Simulation summary

orthorhombic WMo2 in Fmmm, #69, +1.2% shear, axes [100] and [001] by PBEsol → density of electronic states g(E) within roughly 0.2 eV on either side of the Fermi level 0.573 states/eV per atom, average Fermi velocity 7.303 10⁵ m/s, strain energy Es 0.877 meV per atom, shear component of the stress tensor 1.489 GPa
L12 Ni3Pd, NSP calculation by PBE (remark: doubtful: the average over energy may be far from the value at the Fermi level itself, and can even change the other way) → density of electronic states g(E) within roughly 0.2 eV on either side of the Fermi level 2.033 states/eV per atom
AgCuIn2 in Pmm2 by r2SCAN → density of electronic states g(E) within roughly 0.2 eV on either side of the Fermi level 0.286 states/eV per atom, average Fermi velocity 9.570 10⁵ m/s
orthorhombic LuGe2 in Cmmm, #65, -2% (100) biaxial strain by r2SCAN → density of electronic states g(E) within roughly 0.2 eV on either side of the Fermi level 0.322 states/eV per atom, strain energy Es 7.891 meV per atom, half-trace of the in-plane stress tensor (compression negative) -3.196 GPa